Computed values

compound	symmetry	system	theory	remark	result
the reactant complex of the gas-phase abstraction Rh(MeCp)(chd) + Cl → Rh(cyclo[CH2CHCHCHCHCH])(MeCp) + HCl	-	doublet; chd: 1,3-cyclohexadiene	ωB97X-D3(BJ)	-	entropy at 298 K and 1 bar relative to the separated reactants -110.8 J/(mol K); Rh-Cl distance (additional bond between the two reactants) 2.32 Å; Rh-Cl Mayer bond order (additional bond between the two reactants) 0.76; total Hirshfeld charge on the first reactant's atoms 0.34 e; net spin population on the first reactant's atoms 0.94
hexagonal carborundum	P6₃mc, no. 186	V_C at the C core of the basal-plane 90° Shockley partial, 4H polytype, Burgers vector 1/3⟨1-100⟩, line along ⟨11-20⟩, glide plane (0001), core structure: glide set, with the single-period reconstruction, one defect per 12.3 Å of line	r²SCAN	this method missed its lab check in Si; may include the metastable core's own relaxation	binding energy to the dislocation (positive if they attract, Fermi level 0.51 eV above the valence band) 2.64 eV; binding energy to the dislocation (positive if they attract, Fermi level 2.07 eV above the valence band) 4.29 eV
beta-gallium sesquioxide	C2/m, no. 12	Rh dopant on a Ga site, charge +2, spin 1, on the Ga site with 6 O at a mean 2.00 Å, about Cs symmetry, nucleus: O with 1 Rh at 1.91 Å and 2 Ga at 1.91 to 2.05 Å, 1.91 Å from the atom with the most spin, mean of 2 alike	HSE06	-	isotropic ¹⁷O hyperfine coupling a -13.8 MHz; axial ¹⁷O hyperfine coupling b (A∥ = a + 2b) -21.0 MHz; quadrupole coupling eQVzz/h of ¹⁷O -4.15 MHz; field-gradient asymmetry η 0.27; net spin on the atom (in its Voronoi cell) 0.247 electrons; net s spin on the atom (in its PAW sphere) 0.005 electrons
homogeneous gas reaction in which TaH₃I₂ and BH₃ swap ligands to yield TaH₄I and BH₂I	-	-	collision-limit rate theory on PBE0-D3(BJ)//ωB97X-D3(BJ)	not checked against measurements; no saddle was found, and the real rate may be far lower; the pair may be trapped as a complex	log10 of an upper bound on the rate constant in cm³ molecule⁻¹ s⁻¹ (100 °C, high-pressure limit) -25.3; log10 of an upper bound on the rate constant in cm³ molecule⁻¹ s⁻¹ (200 °C, high-pressure limit) -21.7; log10 of an upper bound on the rate constant in cm³ molecule⁻¹ s⁻¹ (300 °C, high-pressure limit) -19.3; log10 of an upper bound on the rate constant in cm³ molecule⁻¹ s⁻¹ (400 °C, high-pressure limit) -17.7
Ru(cymene) adsorbed on Ru(10-15) precovered with 8.9 O per nm²	-	1.69 nm² cell, cymene: p-cymene	rev-vdW-DF2	the layer has a lower arrangement that the search missed; the search may have missed a lower arrangement of the layer	shortest bond from adsorbate Ru to surface Ru 2.65 Å; longest Ru-C bond length within the adsorbate 2.36 Å; longest C-C bond length within the adsorbate 1.54 Å
cubic molybdenum	Im-3m, no. 229	Cu_Mo + O_i defect complex, 108-atom host supercell	PBEsol on rescaled r²SCAN geometries	not checked against measurements; the interaction reaches far, so further shells and periodic images may matter	binding energy (of the most stable configuration found, positive if they attract) 1.009 eV
a-Al₂O₃/a-InGaZn₄O₇ stack	-	O atom (bonded to 1 Ga at 1.89 Å and 3 Zn at 1.91 to 2.08 Å; 2.9 Å from the defect's centre; 3.8 Å into the amorphous InGaZn4O7 from the interface) at an O vacancy (charge 0; 1.0 Å into the amorphous InGaZn4O7 from the interface) in a stack	PBEsol ΔSCF on HSE06 geometries	atoms' shifts narrowly missed their lab check; one small model of the interface; includes a wider rearrangement of the stack; atoms move off their sites	core-level O 1s binding-energy shift (relative to the same atom without the defect) -0.01 eV; initial-state part of the O 1s shift (relative to the same atom without the defect) 0.11 eV; final-state (screening) part of the O 1s shift (relative to the same atom without the defect) -0.12 eV
amorphous gallium zinc oxide with an atomic Ga:Zn ratio of 5:1	-	O atom (bonded to 3 Ga; 2.55 Å from the defect) at interstitial H (charge -1; as H on metal; nearest metals Ga at 1.7 Å, Ga at 1.8 Å, Ga at 2.8 Å, Ga at 3.0 Å and Ga at 3.6 Å)	r²SCAN	not checked against measurements; a learned potential made the glass; usually not the lowest form at this charge; includes a lasting rearrangement of the glass; without the cell's charged background, about 0.2 eV higher per unit of positive charge; with the core hole its sign may differ	initial-state O 1s binding-energy shift (relative to its element's mean in the defect-free film) -0.75 eV; initial-state O 1s binding-energy shift (relative to the same atom without the defect) -0.14 eV
amorphous mixed oxide of indium, gallium and zinc in the atomic proportions 1:3:2	-	O atom (bonded to 1 Ga and 3 Zn at 1.88 to 2.23 Å), defect-free quenched configuration #6	r²SCAN	such values missed their lab check; a learned potential made the glass	quadrupole coupling C_Q of ¹⁷O 3.66 MHz; field-gradient asymmetry η 0.40
Ge(100)-(2×1) slab, one SH plus one H per dimer, every SH on the same row side	-	etch step (*Ge)2(*GeH)Ge(SH) + HBr(g) → (*Ge)2GeBr(SH) + *GeH2 (HBr breaking the Ge-Ge dimer bond), site atom Ge initially bonded to S (2.26 Å) and three Ge (2.45, 2.46, 2.50 Å), 1.28 nm² supercell	transition-state theory on HSE06-D3(BJ)//r²SCAN+rVV10	r2SCAN+rVV10 missed its lab check on barriers; a lower path may exist	log10 of the rate of crossing the barrier in s⁻¹ (from the gas at 1 Torr, per free site, 25 °C) -12.3; log10 of the rate of crossing the barrier in s⁻¹ (from the gas at 1 Torr, per free site, 250 °C) -5.8; log10 of the rate of crossing the barrier in s⁻¹ (from the gas at 1 Torr, per free site, 600 °C) -2.2; log10 of the rate constant of crossing the barrier in s⁻¹ (from the adsorbed state, 25 °C) -8.4; log10 of the rate constant of crossing the barrier in s⁻¹ (from the adsorbed state, 250 °C) 0.8; log10 of the rate constant of crossing the barrier in s⁻¹ (from the adsorbed state, 600 °C) 5.7
homogeneous gas reaction in which ReF₆ and AlI₃ swap ligands to yield ReF₅I and AlFI₂	-	-	ωB97X-D3(BJ)	-	transition-state entropy at 298 K and 1 bar (relative to the separated reactants, doublet path, step 2 of 2) -182.1 J/(mol K); zero-point contribution to the transition-state enthalpy (relative to the separated reactants, doublet path, step 2 of 2) 6.0 kJ/mol
the reaction Al(CH3)3* → Al(CH3)2* + CH3* on Al-terminated γ-TiAl(110) precovered with 6.6 I per nm²	-	1.37 nm² cell	RPBE//rev-vdW-DF2	the saddle has no imaginary mode on a rigid slab; the surface itself rearranges; the layer rearranges into a higher form than its reference, and a lower one may exist; may include a further rebuilding of the surface; getting through the layer probably has a higher barrier; it binds differently on the clean surface	energy of the transition state less that on the clean surface, both relative to the gas 3.32 eV
α-cristobalite SiO₂(101) surface with 4.9 NH₂ groups per nm²	-	Al atom (in AlCl2; bonded to 2 Cl, and to 2 N of the surface) of the adsorbed product of the step N-H* + AlCl3 → N-AlCl2* + HCl, θ = 0.61 nm⁻²	HSE06 ΔSCF on r²SCAN+rVV10 geometries	not checked against measurements; one of several forms of this termination; the surface is metastable, as it has a lower form; the product may have lower forms	core-level Al 2p3/2 binding-energy shift (relative to Al bonded to 3 Cl in gaseous AlCl3) -3.71 eV
O diffusion along the coincidence interface of Rh(111) with N-terminated wurtzite AlN(000-1)	-	matched at 4:3 surface cells, rotated by 30°, AlN strained by -0.1% and -0.1%	GGA-PBEsol	the same calculation in r2SCAN missed its lab check; an idealized interface; metastable, as the host can rebuild around the defect	activation energy including any defect formation (along [-101]) 1.77 eV; activation energy including any defect formation (along [1-21]) 1.77 eV; activation energy in the easiest direction minus the bulk's 0.28 eV; activation energy in the easiest direction minus the bulk's, plus the segregation energy -1.09 eV
CH₃Cl adsorbed on the Hf/N-terminated HfN(100) surface	-	-	optB88-vdW//rev-vdW-DF2	the same calculation in rev-vdW-DF2 missed its lab check	adsorption energy (negative if bound) -0.65 eV; formation energy (against CH4(g), HCl(g) and H2(g)) 0.18 eV
cubic nickel monoaluminide	Pm-3m, no. 221	Nb diffusion by exchange with a vacancy, at a Ni lattice site with a paired Ni vacancy, rich limits bounded by the pure elements or by spontaneously forming vacancies, no competing compounds included	r²SCAN	this method missed its lab check; an upper bound; diffusion in real samples may be far faster	activation energy of diffusion with equilibrium vacancies (Ni-rich) 3.72 eV; activation energy of diffusion with equilibrium vacancies (Al-rich) 2.66 eV
antipolar orthorhombic (Pbca) HfO₂ doped with 12.5 cat.% Tb, charge-compensated by oxygen vacancies on 3.12% of the O sites	-	relaxed lattice parameters and positions (zero stress), one Hf₂₈Tb₄O₆₂ SQS, no configurational averaging	r²SCAN	not checked against measurements	energy relative to the polar Pca21 phase -2.3 meV per formula unit
Ru/Pt(111) (single Ru adatom, 0.25 ML C)	-	-	transition-state theory on PBEsol with r²SCAN+rVV10's prefactor	not checked against measurements; the added element's arrangement is assumed	rate per path of hopping in the easiest direction (25 °C) 4.2e-15 s⁻¹; rate per path of hopping in the easiest direction (100 °C) 1.2e-09 s⁻¹; rate per path of hopping in the easiest direction (250 °C) 0.0021 s⁻¹; rate per path of hopping in the easiest direction (400 °C) 6.2 s⁻¹
cubic strontium difluoride	Fm-3m, no. 225	cubic fluorite phase, [100] tensile loading, zero lateral and shear stresses	r²SCAN	-	distance between the F-F neighbours that the load stretches most (at 0% tensile strain) 2.894 Å; distance between the F-F neighbours that the load stretches most (at 1% tensile strain) 2.923 Å; distance between the F-F neighbours that the load stretches most (at 2.5% tensile strain) 2.967 Å; distance between the F-F neighbours that the load stretches most (at 5% tensile strain) 3.039 Å; distance between the F-F neighbours that the load stretches most (at 7.5% tensile strain) 3.111 Å; distance between the F-F neighbours that the load stretches most (at 10% tensile strain) 3.184 Å
atomic H adsorbed on Al-terminated Al3Ti(110) precovered with 10.7 C per nm²	-	1.4 nm² cell	optB88-vdW//rev-vdW-DF2	the same calculation in rev-vdW-DF2 missed its lab check on clean surfaces; the surface itself rearranges; the layer rearranges into a lower form than its reference; the layer has a lower arrangement that the search missed; may include a further rebuilding of the surface	formation energy (against H2(g)) -0.69 eV; change in adsorption energy from the clean surface (positive if weaker) -0.55 eV
amorphous indium gallium oxide with an atomic In:Ga ratio of 1:2	-	H atom (of a hydroxyl; nearest O at 0.976 and 2.17 Å; its O has Ga at 1.87 Å (which has 4 O), Ga at 1.96 Å (6 O)) at interstitial H (charge +1; as a hydroxyl; nearest metals Ga at 2.4 Å, Ga at 2.5 Å, In at 3.0 Å, Ga at 3.2 Å and Ga at 3.3 Å)	HSE06 on r²SCAN geometries	such values missed their lab check, which had only other elements; a learned potential made the glass; includes a lasting rearrangement of the glass	quadrupole coupling C_Q of ²H 0.265 MHz; field-gradient asymmetry η 0.06
Si–F cleavage reaction of Si(OH)₃-F with OH⁻ in water	-	etchant 1 mol dm⁻³, 1 additional explicit solvent water, associative mechanism	r²SCAN-D4/SMD//B3LYP-D4	this method missed its lab check; the change with temperature is unreliable; with so few waters the barrier may be far off	log10 of the Eyring rate per bond in s⁻¹ (80 °C, 1 mol/L of etchant) 6.2
the aqueous equilibrium [Y(SO4)(H2O)7]⁺ + SO4²⁻ ⇌ [Y(SO4)2(H2O)6]⁻ + H2O	-	ligand, in any protonation state: sulfate	PBE0-D3(BJ)/SMD//B3LYP-D4 with 12 explicit outer waters	the same calculation in ωB97M-V/SMD missed its lab check; the method's mean absolute error on like measurements is 3.3 log units	log10 of the binding constant at 25 °C 5.4
clean Ir(111) single-crystal surface	-	ordered monolayer of the carboxylic acid C12H22O2 (R-COOH → RCOO* + ½ H2, R = undec-10-enyl)	optB88-vdW on rev-vdW-DF2 geometries	this kind of calculation missed its lab check	packing density with the lowest energy per molecule (out of 3.93, 4.49 and 5.24) 4.49 molecules/nm²
the reaction Ti(CH3)2Cp2* → Ti(CH3)Cp2* + CH3* on Si-terminated C54-TiSi2(111) precovered with 3.9 N(CH3)2 per nm²	-	1.82 nm² cell	harmonic transition-state theory on optB88-vdW//rev-vdW-DF2	the same calculation in rev-vdW-DF2 missed its lab check on clean surfaces' barriers; the search may have missed a lower arrangement of the layer; may be too fast, as any rise to the separated fragments isn't counted	log10 of the forward rate constant in s⁻¹ (200 °C) 2.9; log10 of the forward rate constant in s⁻¹ (300 °C) 4.5; log10 of the forward rate constant in s⁻¹ (400 °C) 5.6; log10 of the reaction probability per collision from the gas (300 °C, if the layer doesn't block it) -6.6
amorphous indium zinc oxide with an atomic In:Zn ratio of 5:1	-	O atom (neighbours In at 2.09 Å (which has 6 O), In at 2.11 Å (6 O), In at 2.19 Å (5 O); 3.45 Å from the defect) at an O vacancy (charge 0; the missing O was bonded to 4 In; nearest metals In at 2.1 Å, In at 2.2 Å, In at 2.6 Å, In at 2.7 Å and Zn at 3.3 Å), convolved with a 1 eV broadening function, energies calibrated on the observed peak of ZnO	LAK with a full core hole on r²SCAN geometries	such values missed their lab check; a learned potential made the glass; the structure isn't a minimum in HSE06	onset of the O K-edge absorption (where the cross-section reaches 0.25 Mb) 530.43 eV; centroid of the O K-edge absorption (over 528 to 548 eV) 538.21 eV; peak energy of the O K-edge absorption (1st of 2 peaks) 532.6 eV; peak energy of the O K-edge absorption (2nd of 2 peaks) 539.5 eV
tetragonal Al₃Os₂	I4/mmm, no. 139	unsupported (101) film with a thickness of 0.67 nm, made, 11 atomic planes, both surfaces truncated at the Al plane 0.59 Å above the next Al plane	r²SCAN	this method missed its lab check on elements' work functions	work function 3.90 eV
silicon-rich amorphous SiN:H containing 13 at.% hydrogen (modeled as Si₅₂N₅₆H₁₆)	-	reaction Si-N + HBr → Si-Br + H-N of one molecule with one Si-N bond, single site chosen for low TS energy: bond length 1.78 Å, attacked Si bound to 3 N and 1 Si, leaving N bound to 3 Si, Si–N–Si angles of 103° and 113° to the reacting bond	r²SCAN on r²SCAN+rVV10 geometries	barely checked against measurements; the glass is a bond-switching model; probably about 0.2 eV too low, to judge by coupled cluster on molecules; next to no barrier is left with zero-point energy; the attacked bond doesn't fully break	activation barrier (from the molecule's lowest state beside the bond) 0.06 eV
Si-Si bond of the SiGe cluster model Si(OH)₃-Si(SiH₃)(GeH₃)₂ undergoing oxidation by peroxyacetic acid in aqueous solution	-	stepwise oxidative pathway, 1 M etchant, 3 added explicit waters	r²SCAN-D4/SMD//B3LYP-D4	this method missed its lab check; in ωB97M-V/SMD it lies below a neighboring minimum, so is no barrier from that side	Gibbs energy of the second transition state relative to the separated reactants (H transfer, 25 °C) 36.9 kJ/mol
rutile SnO2	P42/mnm	Cd on Sn's site, charge -1, spin 1/2, about C2h symmetry	r²SCAN on HSE06 geometries	-	net spin on all the Cd atoms 0.14 electrons; net spin on all the O atoms 0.87 electrons; net spin on all the Sn atoms -0.01 electrons
RhAl	Pm-3m	randomly placed Ni atoms on Rh sites, 2.8 per 100 lattice sites, or 6% of the Rh sites	r²SCAN on PBEsol geometries	-	rough share of the projected density of states at the Fermi level (on Rh) 82 %; rough share of the projected density of states at the Fermi level (on Al) 5 %; rough share of the projected density of states at the Fermi level (on Ni) 12 %
reaction of SiH₂Cl₂ with CH₃SH to form SiH₂ClSCH₃ and HCl in the gas phase	-	-	ωB97X-D3(BJ)	-	reaction entropy at 298 K and 1 bar -9.2 J/(mol K); zero-point contribution to the reaction enthalpy -4.0 kJ/mol